Computed values

compound & space group & functional & result \\
\hline
trigonal barium strontium iron oxide (BaSrFe4O8) & P-31m, no. 162 & r²SCAN+U & main component Vzz of the EFG tensor at Ba -4.05 ×10²¹ V/m²; (Vxx − Vyy)/Vzz at the Ba site 0.00; modulus of the barium nuclear quadrupole coupling e²Qq/h 23.1 MHz; highest-frequency Ba NQR line 11.6 MHz; main component Vzz of the EFG tensor at Sr -7.92 ×10²¹ V/m²; (Vxx − Vyy)/Vzz at the Sr site 0.00 \\
C8H5NO5 & P21/c & r²SCAN+rVV10 & main component Vzz of the EFG tensor at N -2.31 ×10²¹ V/m²; (Vxx − Vyy)/Vzz at the N site 0.19; modulus of the nitrogen nuclear quadrupole coupling e²Qq/h 1.14 MHz; highest-frequency N NQR line 0.909 MHz \\
Na2ThTe3 & C2/m & r²SCAN+rVV10 & main component Vzz of the EFG tensor at Th 1.49 ×10²¹ V/m²; (Vxx − Vyy)/Vzz at the Th site 0.71; modulus of the thorium nuclear quadrupole coupling e²Qq/h 112 MHz; highest-frequency Th NQR line 31.1 MHz \\
trigonal rubidium gadolinium molybdenum oxide (RbGdMo2O8) & P-3m1, no. 164 & DFT (r2SCAN) & main component Vzz of the EFG tensor at Rb -4.16 ×10²¹ V/m²; (Vxx − Vyy)/Vzz at the Rb site 0.00; modulus of the rubidium nuclear quadrupole coupling e²Qq/h 13.4 MHz; highest-frequency Rb NQR line 6.71 MHz; main component Vzz of the EFG tensor at Gd -10.1 ×10²¹ V/m²; (Vxx − Vyy)/Vzz at the Gd site 0.00 \\